Computed values

[BLYP] Nb2Cu3Ag (P-6m2) (remark: doubtful: it includes the strain energy of another functional's geometry): mixing enthalpy with respect to P6/mmm NbCu₂ and P6/mmm NbAg₂ = 39.13 meV atom⁻¹